Calculated properties

* HfZrO4 (Pc), S on O's site, polar orthorhombic phase, Hf and Zr in alternate (001) planes, charge -1, spin 1/2, on the O site with 1 Hf and 2 Zr at a mean 2.11 Å, about C1 symmetry, nucleus: O with 2 Zr at 2.13 to 2.14 Å and 2 Hf at 2.15 to 2.20 Å, 2.13 Å from the atom with the most spin: r²SCAN on HSE06 geometries quadrupole coupling eQVzz/h of ¹⁷O -1.13 MHz, net spin on the atom (in its Voronoi cell) 0.067 electrons
* diffusion of the pair of substitutional Al and a vacancy on Ni sites along the (011) twin boundary in MnP-type NiSi: r²SCAN (remark: not checked against measurements) segregation energy from the same defect in bulk NiSi (negative if bound) -0.75 eV
* gas-phase reaction SiF2(OH)2 + H2O → SiF(OH)3 + HF: ωB97X-D3(BJ) reaction entropy at 298 K and 1 bar -9.1 J/(mol K), zero-point contribution to the reaction enthalpy -1.2 kJ/mol
* Si(111), with one CH3 on each top Si atom, surface C atom (bonded to 2 H and Si, and to Ru of the adsorbate; 0.1 Å above the adsorbate-free surface's top heavy atom) beside reacted RuO4 (split into HORu (with H from the slab, on C) and 3 × O (on Si)), coverage 0.87 per nm²: PBEsol ΔSCF on r²SCAN+rVV10 geometries (remark: its lab check passed, but had no case like this; other products may be lower) core-level C 1s binding energy (from the vacuum level of the adsorbate-free surface, calibrated to one measured line) 287.25 eV
* ordered AlSb0.75As0.25 (P-43m), chlorine interstitial, chemically ordered alloy: HSE (remark: a lower state may be missing; this method missed its lab check) highest stable charge 1 e, lowest stable charge -1 e
* ZnSe (F-43m) at 6.25% Sb occupancy of the Se site (1.4×10²¹ Sb atoms per cm³), neutral dopants in a periodic supercell, undoped r2SCAN lattice parameters, without SOC: LAK on r²SCAN geometries (remark: not checked against measurements; its carriers are neither clearly free nor bound) magnetic moment per dopant 0.77 μB, magnetic moment on Sb 0.24 μB, magnetic moment on Sb's neighbors 0.07 μB
* aqueous oxidation of the Si-H bond of Si-H on the dimer of a nine-atom cage cut from Si(100) and capped with H (a cluster model of silicon) by ClO⁻, microsolvated by 3 additional waters, etchant at 1 mol L⁻¹, alternative to the lowest-energy path found, oxidation in a single step: ωB97M-V/SMD//B3LYP-D4 (remark: this method missed its lab check; only the oxidant's O transfer was searched, and its Cl transfer may be much faster) Gibbs energy barrier at 25 °C (largest rise from the reactants or any minimum reached first) 93.9 kJ/mol
* clean rhenium (0001) surface, ordered monolayer of the carboxylic acid C19H38O2 (R-COOH → RCOO* + ½ H2, R = octadecyl): BEEF-vdW on rev-vdW-DF2 geometries (remark: not checked against measurements; a small difference, which magnifies errors) reaction energy per added molecule (on going from 3.81 to 4.36 per nm², negative if favourable) -2.1 eV, reaction energy per added molecule (on going from 4.36 to 5.08 per nm², negative if favourable) -0.4 eV
* CCCHC(CF)O* → CCCHC(C)O* + F* step on the (101) face of Al/Cu-terminated θ-CuAl2: r²SCAN+rVV10//rev-vdW-DF2 (remark: the same calculation in rev-vdW-DF2 missed its lab check; the surface itself rearranges) activation barrier from the adsorbed reactant 0.83 eV
* bare, unpassivated (110) GaAs, C atom (bonded to 3 H and N; one of 2 alike) of intact adsorbed HNMe2, adsorbate coverage of 0.74 per nm²: r²SCAN ΔSCF on r²SCAN+rVV10 geometries (remark: its lab check passed, but had no case like this) core-level C 1s binding energy (from the vacuum level of the adsorbate-free surface, calibrated to one measured line) 291.15 eV
* WSi2 (I4/mmm), vacancy-mediated palladium diffusion, substitutional on the W site, paired with V_W: PBEsol on r²SCAN geometries (remark: not checked against measurements; an upper bound; activation energies built on it missed their lab check) migration barrier (within the (001) plane) 6.74 eV, upper bound on the migration barrier (in all three dimensions) 7.72 eV, top of the highest hop in which the guest moves (above the lowest guest-vacancy pair) 3.08 eV
* Si-terminated hexagonal MoSi2(10-11) with adsorbed CH3CHCHC: rev-vdW-DF2 net Bader charge on the adsorbate -1.97 e, work function change on adsorption (one adsorbate per 1.07 nm²) -0.61 eV, highest harmonic wavenumber of the adsorbate 3018 cm-1
* O at the fcc Au Σ5 (310)[001] symmetric tilt GB, areal solute density 1/0.54 nm⁻²: RPBE (remark: only its sign in r2SCAN was checked against measurements; may depend strongly on the coverage) Rice-Wang change in the work of separation per solute atom (negative if embrittling) (solute at its most stable site on either fracture surface) -0.84 eV
* amorphous oxide with a metal composition of In:Ga:Zn = 2:1:3, H atom (neighbours Ga at 1.61 Å (which has 3 O), In at 2.07 Å (4 O); nearest O at 2.63 and 2.65 Å) at interstitial H (charge -1; as H on metal; nearest metals Ga at 1.6 Å, In at 2.1 Å, In at 2.9 Å, Zn at 3.4 Å and Ga at 3.7 Å): LAK on r²SCAN geometries (remark: such values missed their lab check, which had only other elements; a learned potential made the glass; usually not the lowest form at this charge; includes a lasting rearrangement of the glass) quadrupole coupling C_Q of ²H 0.073 MHz, field-gradient asymmetry η 0.23
* reaction of H3PO4 with In(OH)2(H2O)–NH2 (model compound for InN) that cleaves the In–N linkage in aqueous solution, 3 additional explicit waters, etchant concentration 1 mol/L, via initial coordination of the entering group to the metal: ωB97M-V/SMD//B3LYP-D4 (remark: this method missed its lab check; includes the metal's uptake of water; the metal may hold too few waters) Gibbs energy of the reactant complex relative to the separated reactants (25 °C) -56.6 kJ/mol, Gibbs energy of the first intermediate relative to the separated reactants (with the bond whole and a new group other than water on the metal, 25 °C) -76.9 kJ/mol, Gibbs energy of the second transition state relative to the separated reactants (In-O forms, 25 °C) -54.3 kJ/mol, Gibbs energy of the second intermediate relative to the separated reactants (with the bond whole and a new group other than water on the metal, 25 °C) -70.4 kJ/mol, Gibbs energy of the third transition state relative to the separated reactants (In-N breaks, 25 °C) -21.9 kJ/mol
* bare AlN(10-10), C atom (in C2H5Zn; bonded to 2 H, C and Zn) of the adsorbed product of the step ZnEt2 → ZnEt* + Et*, coverage 1.08 per nm²: HSE06 ΔSCF on r²SCAN+rVV10 geometries (remark: not checked against measurements; the product may have lower forms) core-level C 1s binding-energy shift (relative to C bonded to 2 H, C and Zn in gaseous ZnEt2) -0.28 eV